First-principles data

crystal, space group, system, theory, remark, result
the aqueous reaction HBr + Sn(OH)2(CH3)(OSn(OH)2(CH3)) → SnBr(OH)2(CH3) + Sn(OH)3(CH3), -, "undissociated molecules at 1 mol/L in pure water, no explicit solvent", DLPNO-CCSD(T)/CBS//B3LYP-D4 plus ωB97M-V/SMD solvation, checked against only a few measurements, free energy of reaction ΔGr (T = 25 °C) -78.7 kJ/mol
gaseous PH(SiH3), -, name: hydrido(silyl)phosphorus, ωB97X-D3(BJ), -, ZPVE 0.896 eV; lowest harmonic vibrational frequency 194 cm⁻¹; highest vibrational frequency in the harmonic approximation 2424 cm⁻¹
gas-phase reaction MoOCl4 + SiF(OSiH3)3 → MoOCl3F + SiCl(OSiH3)3, -, second reactant: a molecular model of a fluoride; surface modeled: silica, ωB97X-D3(BJ), -, d(Mo–F) of the new bond in the first product 1.85 angstrom; Mayer bond order (MBO) of the newly formed Mo–F bond in the first product 0.90; charge on Mo in the first product from Hirshfeld population analysis 0.89 e; length of the newly formed Si–Cl bond in the second product 2.06 angstrom; Si–Cl Mayer bond order in the second product (new bond) 1.12; Hirshfeld atomic charge of silicon at the reaction centre in the second product 0.57 e
diamond (C), -, "Cu on a lattice site, charge -1, spin 1, about C2v symmetry, nucleus: C with 4 C at 1.54 to 1.56 Å, 2.86 Å from the atom with the most spin, mean of 2 alike", r2SCAN on HSE06 geometries, in a test radical the isotropic part was over 25% off the all-electron value, isotropic ¹³C hyperfine coupling constant 5.83 MHz; ¹³C anisotropic hyperfine parameter b (A∥ = a + 2b) 0.62 MHz
clean Ru(0001), -, "reaction HfCpCl3 → Hf(C5H5)Cl2* + Cl* (HfCpCl3 = trichloro(cyclopentadienyl)hafnium) at a full inhibitor layer of acetylacetone (enol) (bound by Hacac → C5H7O2* + ½ H2; 2.5 per nm²), less one molecule per cell,, in-plane cell area 1.57 nm²", optB88-vdW//r2SCAN+rVV10, "not checked against measurements; the inhibitors move aside, over an unknown barrier", energy change of reaction from isolated reactants to adsorbed products -1.75 eV
the third transition state in the aqueous cleavage of the Si-Si bond of SiH(SiH3)(OH)-SiH3 (a cluster model of silicon) by F⁻, -, "3 further explicit waters, etchant at 1 mol/L, associative path; at this point: H transfer", ωB97M-V/SMD//B3LYP-D4, -, IAO net charge q(Si) of the central atom 1.26 e; leaving Si atom charge (IAO) -0.09 e
a-HfO2/a-In3GaZn2O8 interface with a nearby oxygen vacancy, -, "a-HfO2 side, 0.1 Å from interface 2, local coordination 2 Hf + 1 Zn", TASK, one site in one model; one charge is only metastable; a nearby site is lower; a lower state of another sort isn't counted; a lower structure may be missing; the same calculation in HSE06 missed its lab check, +2/0 CTL referenced to the VBM of amorphous In3GaZn2O8 3.14 eV
Ag3Sb, Pmmn, "crystal structure from r2SCAN, cell edges a, c, b in order of increasing length", GGA-PBEsol, -, "specific Sharvin conductance, (111) plane 0.339 ×10¹⁵ S/m²"
decomposition of surface-bound CH2NH2 to surface-bound CHNH2 and hydrogen adatom on Ni(111), -, -, harmonic transition-state theory on RPBE//rev-vdW-DF2, -, "log10(kf/s⁻¹) at 200 °C 6.3; log10(kf/s⁻¹) at 300 °C 7.5; log10(kf/s⁻¹) at 400 °C 8.3; log10 of the reverse rate constant in s⁻¹ at 300 °C, per site at unit coverages 7.9"
removal of one hydrogen atom from an isolated RuH2(CO)3 molecule to leave RuH(CO)3, -, -, B2GP-PLYP-D3(BJ)//ωB97X-D3(BJ), not checked against measurements, bond dissociation energy (BDE) at 0 K 2.94 eV
low-density a-InGaZnO4 model with ρ = 5.24 g·cm⁻³, -, "O atom (bonded to 1 In, 1 Ga and 1 Zn; 3.04 Å from the defect) at an O vacancy (charge 0; the missing O was bonded to 2 Ga and 2 Zn; nearest metals Ga at 1.5 Å, Ga at 1.6 Å, Zn at 2.5 Å, Zn at 3.3 Å and Zn at 3.6 Å)", LAK on r2SCAN geometries, such values missed their lab check; a learned potential made the glass, ¹⁷O QCC (C_Q) -4.18 MHz
"silanol-terminated SiO2 (α-cristobalite, (101) face) with 4.9 single ≡Si–OH sites per nm²", -, "surface O atom (bonded to Si, and to Hf of the adsorbate; 0.3 Å below the adsorbate-free surface's top heavy atom) beside the adsorbed product of the step O-Hf(NEtMe)3* + MeNH2 → O-Hf(NHMe)(NEtMe)2* + HNEtMe (earlier: Hf(NEtMe)4 binds at O-H and loses NEtMe as HNEtMe), surface concentration Γ = 0.61 nm⁻²", r2SCAN ΔSCF on r2SCAN+rVV10 geometries, "its lab check passed, but had no case like this; the product may have lower forms", binding energy Eb of the oxygen 1s level with respect to the vacuum level of the surface without adsorbates (calibrated to one measured line) 536.34 eV; O 1s binding energy shift relative to the substrate peak -1.63 eV; initial-state term of ΔEB(O 1s) relative to the substrate line -0.96 eV; O 1s core-level shift from the substrate line (final-state part only) -0.67 eV
β-phase Si3N4(0001) surface carrying 6.0 fluorine atoms and 6.0 NH groups per nm² on which 2.7 nitrogen atoms per nm² have then been exchanged for 3 F apiece, -, "removal of one surface atom as SiF4(g), 1.50 nm² slab cell", rev-vdW-DF2//r2SCAN+rVV10, "not checked against measurements; a rebuilt layer, which a real surface needn't reach; an upper bound; this coverage is unstable against its neighbours, or a lower structure was missed", "energy of removal at the most favourable site found, using surface ligands where any are needed 2.40 eV"
W(110) (bare) against a-Si3N4 terminated by NH2 at 4.3 per nm² and NH at 4.3 per nm², -, "initial uptake of Mo(CO)6 after the inhibitor N,N-dimethylaniline (100 Pa; a layer with a one-molecule gap in each cell wherever it stays), precursor partial pressure 10 Pa", transition-state theory on rev-vdW-DF2//r2SCAN+rVV10 (no better than guessing on published processes), "this method missed its lab check on sticking probabilities; first steps on ideal surfaces, not a film's selectivity; one patch of a glass that a learned potential made; the slab has a lower form; this approach missed its lab check on selectivity; uptake on W(110) may be too high", orders of magnitude by which uptake on W(110) is faster than on Si3N4 at 150 °C 13.2; orders of magnitude by which uptake on W(110) is faster than on Si3N4 at 250 °C 11.5; orders of magnitude by which uptake on W(110) is faster than on Si3N4 at 350 °C 10.3
wurtzite GaN, P6_3mc, "vacancy–Sc defect pair (V_Ga–Sc_Ga), overall spin moment 2 μB when the defect charge is -1, 1 μB when it is -2", HISS, such values missed their lab check, 0 K emission peak width (FWHM) for capture of a CBM electron by the -1 charge state 0.45 eV; emission bandwidth at 0 K for hole capture by a center of charge -2 0.43 eV
one S atom on free-standing monolayer h-BN with a divacancy, -, -, rev-vdW-DF2 on r2SCAN+rVV10 geometries, barely checked against measurements, energy required to remove the atom from its most stable site to the free-atom state 6.39 eV; energy relative to an adatom on the pristine sheet (at its deepest site) -5.42 eV
N dangling bond (backed by three Ga) with added H near the interface of SiO2 on the polar faces of GaN, -, "N-face GaN(000-1)/SiO2, interface no. 2, 1.0 Å on the GaN side", r²SCAN, one site in one model; this method missed its lab check, "N–H interatomic distance, q = 0 1.026 angstrom; ν̃_harm(N-H), charge state 0 3358 cm⁻¹; anharmonic N-H stretch vibration wavenumber, q = 0 3197 cm⁻¹; harmonic N–²H stretching frequency, charge state 0 2454 cm⁻¹; anharmonic stretch wavenumber of the N-D bond, charge 0 2367 cm⁻¹"
hydrogenated amorphous silicon carbonitride (SiCN:H) with 39% H (modelled as Si36N22C28H54), -, "reaction Si-CH3 + H2 → Si-H + CH4 of one molecule with one Si-CH3 bond, at one 1.87 Å bond picked as typical, with the attacked Si bonded to 1 H and 3 C, and the leaving C to 3 H and 1 Si at angles of 105°, 113° and 114° to the bond", r2SCAN on r2SCAN+rVV10 geometries, not checked against measurements; the glass is a bond-switching model, energy of the pre-reaction complex relative to the gas-phase molecule and the bare glass -0.05 eV
HCl* → Cl* + H* on CO-precovered Ir(111) (5.8 CO/nm²), -, slab cell with a surface area of 1.03 nm², r2SCAN+rVV10//rev-vdW-DF2, the same calculation in rev-vdW-DF2 missed its lab check on clean surfaces' barriers; it binds differently on the clean surface, "transition-state destabilisation relative to the clean surface, both energies referenced to the gas (positive = less stable) 0.05 eV"
carbon-bridged OSG (SiCOH) with bridging CH2:O = 1:3 (model Si32C16O48H32), -, "reaction Si-O + HF → Si-F + H-O of one molecule with one Si-O bond, one site picked for a low-lying TS, d(Si–O) = 1.62 Å, ∠Si–O–Si = 127°, attacked Si bound to 3 O + 1 C, leaving O to 2 Si", r2SCAN on r2SCAN+rVV10 geometries, not checked against measurements; the glass is a bond-switching model, energy of the pre-reaction complex relative to the gas-phase molecule and the bare glass -0.47 eV
Ni(C2H5)Cl(ads) → Ni(C2H4)Cl(ads) + H(ads) on NiAl(110) with mixed Al/Ni termination, -, -, harmonic transition-state theory on rev-vdW-DF2, "this method missed its lab check on barriers; the barrier may be too low, as DFT didn't follow the whole path", "log10(kf/s⁻¹) at 200 °C 8.4; log10(kf/s⁻¹) at 300 °C 9.2; log10(kf/s⁻¹) at 400 °C 9.7; log10 of the reverse rate constant in s⁻¹ at 300 °C, per site at unit coverages 7.1"
the gas-phase protolysis RhCl(CO)2 + HN(CH3)2 → Rh(N(CH3)2)(CO)2 + HCl, -, -, collision-limit rate theory on r2SCAN-D4//ωB97X-D3(BJ), "the same calculation in ωB97M-V missed its lab check on rates; no saddle was found, and the real rate may be far lower; the pair may be trapped as a complex", log10 of the upper-bound bimolecular rate constant in cm³/(molecule·s) at 100 °C (high-pressure limit) -17.8; log10 of the upper-bound bimolecular rate constant in cm³/(molecule·s) at 200 °C (high-pressure limit) -16.4; log10 of the upper-bound bimolecular rate constant in cm³/(molecule·s) at 300 °C (high-pressure limit) -15.4; log10 of the upper-bound bimolecular rate constant in cm³/(molecule·s) at 400 °C (high-pressure limit) -14.7
CrBr4⁻(g) → CrBr3(g) + Br⁻(g), -, -, ωB97M-V//ωB97X-D3(BJ), "not checked against measurements; unsure, as CCSD(T) disagrees", ΔE_diss(0 K) 2.75 eV
zinc–lead neutral-atom pair in isolation, -, "lowest-energy electronic solution found, head-on encounter, energy as ECM", scalar-relativistic ωB97M-V, not checked against measurements, distance of closest approach at 300 eV 0.921 angstrom; distance of closest approach at 1000 eV 0.678 angstrom; distance of closest approach at 3000 eV 0.4996 angstrom